Compound, Symmetry, System, Method, Remark, log10 of the vacancy-to-host-atom ratio at which half of the argon is trapped at 100 °C, log10 of the vacancy-to-host-atom ratio at which half of the argon is trapped at 400 °C, log10 of the vacancy-to-host-atom ratio at which half of the argon is trapped at 800 °C
Ni2Al3, P-3m1, Ar trapped at a vacancy of Ni, r2SCAN meta-GGA, not checked against measurements, -20.7, -11.9, -7.8